Calculated properties

Compound & System & Functional & Remark & Quadrupole coupling C_Q of ⁷¹Ga [MHz] \\
\hline
amorphous gallium-zinc oxide (5:1 Ga:Zn) & Ga atom (bonded to 4 O; 2.39 Å from the defect) at an O vacancy holding two H (charge +2; as one H on metal and a hydroxyl; the missing O was bonded to 2 Ga and 1 Zn; nearest metals Ga at 1.8 Å, Ga at 2.1 Å, Zn at 2.5 Å, Ga at 2.9 Å and Ga at 3.1 Å) & HSE06 on r2SCAN geometries & such values missed their lab check; a learned potential made the glass & 16.6 \\